First-principles data

[r2SCAN meta-GGA] Hf6Rh7Al16 in Fm-3m: formation energy = -0.86 eV per atom
[r2SCAN meta-GGA] ScFeNiAl in F-43m: formation energy = -0.34 eV per atom